DFT results

Sulfur-site selenium (Se_S) in IrSbS [Pmn2_1] (1 of 8 replaced) was studied in LDA, where its unit-cell edge length a equals 3.847 angstrom, its lattice parameter b equals 4.912 angstrom, its c-axis lattice parameter equals 6.028 angstrom, its doped-site bond distance d_avg, averaged over the 4 nearest neighbours equals 2.526 angstrom and its relative change in mean atomic volume equals 1.049 %.
Within PET-OMAD-S (machine-learned potential), a (110)-oriented Hf3TiCN3 surface [P4mm] (slab thickness = 11.3 Å) is found to have a γ_surf of 1.50 J m-2.
Within GGA-PBE, As substituting for Si (3-fold site) in WRuSi [P31m] (1 in 9) (remark: doubtful: the average over energy may be far from the value at the Fermi level itself, and can even change the other way) is found to have a DOS within ~0.4 eV of EF of 0.861 states/eV per atom.
Within HSE, Ge3N2O3 [Cmcm] is found to have a computed electronic band gap of 3.24 eV.
As measured, SiC (F-43m) has a bulk modulus of 224 GPa (β (cubic)). 3C-SiC [F-43m] was studied in LDA, where its B0 equals 231 GPa.
In the lab, bulk GaS (P63/mmc) shows a smallest direct gap of 2.83 eV (single crystal, 298 K, E0 reflection peak at zone centre, possibly excitonic, same for both polarizations). A 2D slab of beta-GaS (2 layers thick) was studied in HSE06@PBE, where its computed min. direct gap equals 3.103 eV.
Within PBE+D3(BJ), a 2D slab of Bi4S3Se3 [C2/m] (2 layers thick) is found to have an E_vac − E_VBM of 5.78 eV.
A sheet of TaTe2 [R-3m] (2 layers) was studied in PBE+D3(BJ), where its work function φ equals 4.44 eV.
Within r²SCAN, chalcopyrite MgSnAs2 [I-42d] is found to have a mean atomic volume of 27.6 Å³ per atom.
Within LAK, a (11-20)-oriented Pb3S2Se surface [P-3m1] (slab thickness = 8.4 Å) (remark: doubtful: it includes the strain energy of another functional's geometry) is found to have a γ_surf of 0.23 J m-2.
Within GGA-PBEsol, a (11-20)-oriented NaLiCl2 surface [R-3m] (slab thickness = 9.4 Å) is found to have an E_vac − E_VBM of 6.36 eV.
When bulk MgTe (β, wurtzite, P63mc) is measured, the band gap is 3.49 eV (direct). Within HSE06@PBE, a (10-10)-oriented wurtzite MgTe surface (slab thickness = 7.9 Å) is found to have a computed electronic band gap of 3.31 eV.
Within HSE06@PBE, a (001)-oriented GeSi2 surface [C2/m] (H-capped slab of thickness 19.2 Å) is found to have a computed min. direct gap of 1.474 eV.
Within LDA, phosphorus-site oxygen (O_P) in GaAlPSb [R3m] (1 of 7 replaced) (remark: doubtful: it includes the strain energy of another functional's geometry) is found to have a ΔE_sub of -1.27 eV.
Within GGA-PBE, I substituting for Te (site 2 of 5) in Li2SiMoTe6 [Cm] (1 in 18) (remark: doubtful) is found to have a lattice parameter b of 8.413 angstrom and a relative change in mean atomic volume of 3.450 %.
Within GGA-PBE, a neutral vacant tin site (Va_Sn) (site 2 of 2) in HgZn2Sn3P6 [P-4m2] (pure-element reservoirs, 24-atom supercell) is found to have a formation energy E_f of 4.29 eV.